With r2SCAN, we obtain for orthorhombic Na$_{3}$SbO$_{9}$P$_{2}$ in P2$_{1}$2$_{1}$2$_{1}$, orthorhombic a V$_{zz}$ at the Sb nucleus of -8.62 ×10²¹ V/m², a Sb-site field-gradient asymmetry parameter of 0.18, a size of the Sb NMR quadrupolar coupling C$_{Q}$ of 113 MHz and a frequency of the uppermost Sb NQR line of 33.7 MHz. Calculations on orthorhombic WNi$_{6}$Pt$_{5}$ intermetallic in Immm, orthorhombic with r2SCAN yield a bulk resistivity times mean free path along the axis where the product is largest of 14.1 ×10⁻¹⁶ Ω m² and a degree of transport spin polarisation of 0.0 %.